Bi4O3Te3 (C2, #5); PBE+D3 (remark: doubtful: it includes the strain energy of another functional's geometry); heat of formation: -0.5 eV/atom
TiMoN2 (P3m1); PBE; DOS near E_F (about ±0.2 eV): 0.440 states/eV per atom; average band velocity magnitude at E_F: 2.427 10⁵ m/s
Pt6SbAs (I4mm, #107); WC (remark: doubtful); DOS near E_F (about ±0.2 eV): 0.385 states/eV per atom
WMo2C3 (P-6m2, #187); PBE; average volume per atom: 10 Å³/atom
NaAuRe2O8 (I-4, #82); PBEsol; average volume per atom: 14 Å³/atom
Ba3HfTi2O9 (P4/mmm, #123); PBE+U; average volume per atom: 14 Å³/atom
YCu (Pm-3m); LDA; average volume per atom: 19 Å³/atom
Fe2Co2PtNi (Amm2, #38), (010) in-plane biaxial strain of +2.4%, no out-of-plane cell relaxation; PBEsol; DOS near E_F (about ±0.2 eV): 0.912 states/eV per atom; spin polarisation in the vicinity of the Fermi level: -59.74 %; largest on-site spin moment: 2.794 Bohr magnetons; mean in-plane stress (negative in compression): 10.25 GPa